Simulation summary

We ran HSE06 on F_O (3-fold site) in MgSrS2O8 (R-3, no. 148) (site fraction 1/24) and found that its calculated widest gap near the Fermi level is 3.455 eV, its calculated gap between filled and empty levels is 2.860 eV, its net spin moment of the cell is 1 μB and its largest spin moment on one atom is 0.164 μB. We ran HISS on Pb_Al in AlCrZnS4 (Imma, no. 74) (site fraction 1/4) (remark: doubtful: the moment doesn't fit the electron count, so bands are partly filled on this k-mesh) and found that its calculated widest gap near the Fermi level is 0.356 eV, its calculated gap between filled and empty levels is 0.000 eV, its net spin moment of the cell is 11.5 μB and its largest spin moment on one atom is 2.960 μB. We ran HSE06 on Sb substituting for Ga in chalcopyrite CuGaTe2 (I-42d) (1 in 10) (remark: doubtful: the step to a band edge, which was taken from another method's bands, may not hold here) and found that its calculated widest gap near the Fermi level is 1.278 eV and its calculated gap between filled and empty levels is 1.278 eV. As measured, undoped CuGaTe2 (chalcopyrite, I-42d) has a band gap of 1.18 eV. We ran r²SCAN+rVV10 on O_i^0 in VMnInF6 (P312, no. 149) (supercell of 27 atoms) and found that its calculated widest gap near the Fermi level is 0.527 eV and its calculated gap between filled and empty levels is 0.000 eV. We ran HSE06 on Cl_F (next to 1 Mg and 2 Mn) in MnMgF4 (P21/c, no. 14) (site fraction 1/24) and found that its calculated widest gap near the Fermi level is 5.389 eV, its calculated gap between filled and empty levels is 5.389 eV, its net spin moment of the cell is 0.000 μB and its largest spin moment on one atom is 4.478 μB. We ran PBEsol on Ra_K (site 3 of 3) in K2SO3 (P-3m1, no. 164) (site fraction 1/12) (remark: doubtful: the cell's symmetry or starting geometry may have kept it from a lower structure) and found that its calculated widest gap near the Fermi level is 4.200 eV and its calculated gap between filled and empty levels is 0.000 eV. When MgBeZn2O4 (I-42m) is calculated with HSE06, the calculated widest gap near the Fermi level is 3.960 eV and the calculated gap between filled and empty levels is 3.960 eV. We ran GW (G0W0 from HSE06) on Si_Ge in ZnMg3Ge2O8 (R-3m, no. 166) (site fraction 1/4) and found that its calculated widest gap near the Fermi level is 5.920 eV and its calculated gap between filled and empty levels is 5.920 eV.